Computed values

- BeCd4Se2Te3 (Cm), (010) surface, 8.7 Å film: rSCAN calculated E_gap 2.0 eV
- HSnPO3 (Cc), sheet, 1 layer: r2SCAN+rVV10 calculated E_gap 4.4 eV